Computed values

We ran rev-vdW-DF2 on PF3 adsorbed on Ir(111) and found that its smallest bond length between P of the adsorbate and Ir of the surface is 2.16 Å and its fluorine–phosphorus bond length in the adsorbate is 1.57 Å.